With SOGGA11, we obtain for substitutional Ti on the Mn site (Ti_Mn) in V₆MnIn (Pm3̄, cubic) (substitution level 1/4) (remark: doubtful: it includes the strain energy of another functional's geometry) a substitution energy E_sub of 0.48 eV.